Simulation summary

Task: estimate the HSE06 result for Ca on Zr's site next to Cl on O's site in monoclinic ZrO2 (P21/c) (in its lowest form at each charge) (remark: not checked against measurements).
Answer: formation energy change ΔE_form at the VBM for defect charge -1 and a -1.5% hydrostatic change in cell volume 198 meV, formation energy change ΔE_form at the VBM for defect charge -1 and a +1.5% hydrostatic change in cell volume -219 meV, change in defect formation energy at -2% biaxial strain in the (001) plane for charge state -1, with the Fermi level at the VBM 944 meV, change in defect formation energy at +2% biaxial strain in the (001) plane for charge state -1, with the Fermi level at the VBM -794 meV, change in defect formation energy at -1% strain under uniaxial stress along [100], charge state -1, Fermi level at the VBM 87 meV and change in defect formation energy at +1% strain under uniaxial stress along [100], charge state -1, Fermi level at the VBM -98 meV